| formula | space group | theory | density of electronic states g(E) within roughly 0.2 eV on either side of the Fermi level [states/eV per atom] |
|---|---|---|---|
| Ta6IrRh | Pm-3, no. 200 | r2SCAN meta-GGA | 0.368 |